Computed values

Within PBE+D3, Sn2GeSi2CN8 [Pm] (remark: doubtful: it includes the strain energy of another functional's geometry) is found to have an E_mix (ref. Sn2GeSi3N8 and Sn2GeC3N8, both Pm) of -0.280 meV per atom.